According to PBEsol at r2SCAN's lattice, a hydrogen interstitial defect neighboring a nitrogen vacancy defect in AlN (charge state 0, Cs symmetry) has an interatomic distance d_H–Al from the defect H, averaged over 2 adjacent Al atoms of 1.653 angstrom.
According to DFT-r2SCAN, La on Al's site next to interstitial H in alpha-Al2O3 (space group R-3c) (charge -1, C1 symmetry) has an average H–Al bond length (2 bonds of the defect H, 80-site supercell, single k-point) of 1.703 angstrom and a total magnetic moment (spin contribution) of 0 Bohr magnetons.
At the PBEsol at r2SCAN's lattice level, a hydrogen interstitial defect in AlAs (charge state -1, C_2v symmetry) (remark: the cell may be too small) shows an average H–Al bond length (2 bonds of the defect H, 64-site supercell, single k-point) of 1.898 angstrom.